Simulation summary

Q: What does PBE0-D3(BJ)/SMD//B3LYP-D4 with 12 explicit outer waters give for [ZrF2(H2O)6]²⁺ + F⁻ = [ZrF3(H2O)5]⁺ + H2O in aqueous solution (remark: the same calculation in ωB97M-V/SMD missed its lab check; the method's mean absolute error on like measurements is 2.2 log units)?
A: The log10 of the complex formation constant at 25 °C is 2.1.

Task: estimate the LC-ωPBE-D3(BJ)/SMD//B3LYP-D4 with no outer waters result for the aqueous equilibrium [Zn(H2O)6]²⁺ + H3SiO4⁻ ⇌ [Zn(H3SiO4)(H2O)5]⁺ + H2O (ligand, in any protonation state: silicate) (remark: the same calculation in ωB97M-V/SMD missed its lab check; the method's mean absolute error on like measurements is 8.8 log units).
Answer: log10 of the complex formation constant at 25 °C 9.6

Q: What does PBE0-D3(BJ)/SMD//B3LYP-D4 with no outer waters give for the equilibrium [VF5(H2O)](aq) + F⁻(aq) ⇌ [VF6]⁻(aq) + H2O (remark: the same calculation in ωB97M-V/SMD missed its lab check; the method's mean absolute error on like measurements is 8.8 log units)?
A: The log10 of the complex formation constant at 25 °C is 24.2.

Task: estimate the PBE0-D3(BJ)/SMD//B3LYP-D4 with 12 explicit outer waters result for the aqueous equilibrium [Cu(H2O)4]⁺ + C2F3O2⁻ ⇌ [Cu(C2F3O2)(H2O)3] + H2O (ligand, in any protonation state: trifluoroacetate) (remark: the same calculation in ωB97M-V/SMD missed its lab check; the method's mean absolute error on like measurements is 2.2 log units).
Answer: log10 of the complex formation constant at 25 °C 0.8

Task: estimate the r2SCAN-D4/SMD//B3LYP-D4 with no outer waters result for the reaction [Bi(H2O)8]³⁺ + C3H3N2⁻ ⇌ [Bi(C3H4N2)(OH)(H2O)5]²⁺ + 2 H2O in aqueous solution (ligand, in any protonation state: imidazole) (remark: the same calculation in ωB97M-V/SMD missed its lab check; the method's mean absolute error on like measurements is 8.8 log units).
Answer: log10 of the complex formation constant at 25 °C 21.5

Q: What does r2SCAN-D4/SMD//B3LYP-D4 with no outer waters give for the aqueous equilibrium [Al(H2O)6]³⁺ + C2H6O2 ⇌ [Al(C2H6O2)(H2O)5]³⁺ + H2O (ligand, in any protonation state: ethylene glycol) (remark: the same calculation in ωB97M-V/SMD missed its lab check; the method's mean absolute error on like measurements is 8.8 log units)?
A: The log10 of the complex formation constant at 25 °C is 1.2.

Q: What does r2SCAN-D4/SMD//B3LYP-D4 with no outer waters give for the aqueous equilibrium [Mn(H2O)6]²⁺ + CH2N5⁻ ⇌ [Mn(CH2N5)(H2O)5]⁺ + H2O (ligand, in any protonation state: 5-aminotetrazolate) (remark: the same calculation in ωB97M-V/SMD missed its lab check; the method's mean absolute error on like measurements is 8.8 log units)?
A: The log10 of the complex formation constant at 25 °C is 5.0.

Q: What does r2SCAN-D4/SMD//B3LYP-D4 with no outer waters give for the reaction [Ce(HO2)(H2O)7]³⁺ + HO2⁻ ⇌ [Ce(HO2)2(H2O)5]²⁺ + 2 H2O in aqueous solution (ligand, in any protonation state: peroxide) (remark: the same calculation in ωB97M-V/SMD missed its lab check; the method's mean absolute error on like measurements is 8.8 log units)?
A: The log10 of the complex formation constant at 25 °C is 23.9.